First-principles data

- Ca-Zn-Sn compound CaZnSn (space group F-43m), neutral Sn monovacancy, vs. pure elements, 24 atoms/cell: r²SCAN+SOC E_f 2.85 eV
- barium zirconium tantalum oxide (Ba2ZrTaO6) (space group Fm-3m): HSE calculated band gap Eg 0.00 eV